First-principles data

| crystal | symmetry | system | functional | remark | result |
|---|---|---|---|---|---|
| hcp Al | P63/mmc, #194 | Ge(Al) defect, x_Ge = 1.39% | optB88-vdW | doubtful | DOS within ~0.4 eV of EF 0.474 states/eV per atom |
| ZrNbCAs | P-3m1, #164 | neutral v(As) defect, 32-atom cell, chemical potentials of the pure elements | r2SCAN+D3(BJ)-ATM | - | defect formation energy 3.15 eV |